r2SCAN+SOC predicts that neutral interstitial Cu (Cu_i) in CaCu8As4 in I4/m, #87 (26-site supercell, all Δμ = 0 relative to the elemental phases) (remark: doubtful: it includes the strain energy of another functional's geometry) has a defect formation enthalpy ΔH_f of 0.96 eV.
r²SCAN gives a neutral Ir-on-Zr antisite in ZrTaIr6 in P4/mmm (32-atom cell, from the pure elements) a defect formation enthalpy ΔH_f of 4.31 eV.
rev-vdW-DF2 predicts that a neutral missing Mg atom (v_Mg) (next to 6 Mg, 2 Y and 4 Zn) in Mg7YZn5 in Cm, #8 (26-site supercell, all Δμ = 0 relative to the elemental phases) (remark: doubtful: it includes the strain energy of another functional's geometry) has a defect formation enthalpy ΔH_f of 0.59 eV.
r²SCAN predicts that a neutral missing S atom (v_S) in ZrAsS in C2/m, #12 (30-site supercell, all Δμ = 0 relative to the elemental phases) has a defect formation enthalpy ΔH_f of 3.19 eV.
HSE06 gives a neutral Zr-on-Ti antisite (site 3 of 3) in Zr2Ti3NbN6 in Pm (24-atom cell, from the pure elements) (remark: doubtful: it includes the strain energy of another functional's geometry) a defect formation enthalpy ΔH_f of 0.06 eV.
vdW-DF2 gives a neutral missing S atom (v_S) (site 4 of 8) in HfSnS4 in P3m1, #156 (48-site supercell, all Δμ = 0 relative to the elemental phases) (remark: doubtful: it includes the strain energy of another functional's geometry) a defect formation enthalpy ΔH_f of 0.99 eV.
HSE06 predicts that a neutral Se vacancy (site 6 of 7) in Cd7HgSe7Te in Cm (32-atom cell, from the pure elements) (remark: doubtful: it includes the strain energy of another functional's geometry) has a defect formation enthalpy ΔH_f of 2.03 eV.
WC gives a neutral missing Cl atom (v_Cl) (site 1 of 2) in Cs2NiCl5 in I4mm, #107 (32-site supercell, all Δμ = 0 relative to the elemental phases) (remark: doubtful: it includes the strain energy of another functional's geometry) a defect formation enthalpy ΔH_f of 1.07 eV.